We ran HSE06 ΔSCF on r2SCAN geometries on an In atom (with a share of the trapped electrons; neighbours O at 2.17, 2.19, 2.20 and 2.39 Å; nearest metal In at 2.97 Å; 1.95 Å from the defect) at an O vacancy with one H 3.6 Å away (charge -1; as H on metal; the missing O was bonded to 3 In and 1 Zn; the metals nearest to the vacant site are In at 1.7 Å, In at 2.0 Å, In at 2.3 Å, In at 3.5 Å and In at 3.9 Å) in amorphous phase of In-Ga-Zn-O with 10:1:1 cation stoichiometry (remark: not checked against measurements; a learned potential made the glass; it may ionize in a larger cell; metals trap two of the electrons, and in HSE06 such forms are almost never as stable as charge +1; without the cell's charged background, about 0.2 eV higher per unit of positive charge) and found that its In 3d BE shift vs. mean In BE of the defect-free film is -0.76 eV.
We ran HSE06 ΔSCF on r2SCAN geometries on an In atom (with a share of the trapped electrons; neighbours O at 2.09, 2.14, 2.21 and 2.22 Å; nearest metal In at 3.16 Å; 4.34 Å from the defect) at interstitial H (charge -1; as a hydroxyl; nearest metals In at 2.5 Å, In at 2.7 Å, In at 2.8 Å, In at 2.9 Å and In at 2.9 Å) in amorphous In₂O₃ (a-In₂O₃) (remark: not checked against measurements; a learned potential made the glass; it may ionize in a larger cell; metals trap two of the electrons, and in HSE06 such forms are almost never as stable as charge +1; includes a lasting rearrangement of the glass; without the cell's charged background, about 0.2 eV higher per unit of positive charge) and found that its In 3d BE shift vs. mean In BE of the defect-free film is -0.40 eV.
When the metal atom (of those within 4 Å) whose 1s level changes most at interstitial H (charge +1) in amorphous phase of In-Ga-Zn-O with 4:1:1 cation stoichiometry is calculated with LAK ΔSCF on r2SCAN geometries (remark: not checked against measurements; a learned potential made the glass; without the cell's charged background, about 0.2 eV higher per unit of positive charge; some sites aren't minima in HSE06; some sites include a lasting rearrangement of the glass), the average In 3d chemical shift for indium bonded to 5 O (10 sites, relative to the mean indium binding energy in the defect-free film) is 0.29 eV and the average In 3d chemical shift for indium bonded to 6 O (12 sites, relative to the mean indium binding energy in the defect-free film) is 0.19 eV.
We ran HSE06 ΔSCF on r2SCAN geometries on an In atom (with a share of the trapped electrons; neighbours O at 2.09, 2.22, 2.30 and 2.34 Å; nearest metal In at 2.80 Å; 4.23 Å from the defect) at interstitial H (charge -1; as a hydroxyl; nearest metals In at 2.5 Å, In at 2.5 Å, In at 2.6 Å, In at 2.8 Å and Ga at 3.0 Å) in amorphous oxide of In and Ga in the atomic ratio 1:1 (remark: not checked against measurements; a learned potential made the glass; metals trap two of the electrons, and in HSE06 such forms are almost never as stable as charge +1; includes a lasting rearrangement of the glass; without the cell's charged background, about 0.2 eV higher per unit of positive charge) and found that its In 3d BE shift vs. mean In BE of the defect-free film is 0.04 eV.
We ran HSE06 ΔSCF on r2SCAN geometries on an In atom (neighbours O at 2.04, 2.10, 2.21, 2.21 and 2.27 Å; nearest metal Ga at 3.01 Å) in amorphous In-Ga-Zn oxide (In:Ga:Zn = 3:2:1) (defect-free, quenched sample 7) (remark: not checked against measurements; a learned potential made the glass) and found that its In 3d BE shift vs. mean In BE of the defect-free film is 0.49 eV.